Simulation summary

Formula & Space group & Functional & Lowest zone-centre optic mode frequency (negative when imaginary) [cm^-1] \\
\hline
Ga4N & Pm-3m & DFT-PBE & -130.1 \\
TaTiMo2 & Cmm2 & MACE-MPA-0 (machine-learned potential) & 76.97 \\
trigonal Se & - & revPBE+D3 & 109.1 \\
SnSiO4 & Cmmm & DFT-r2SCAN & 149.3 \\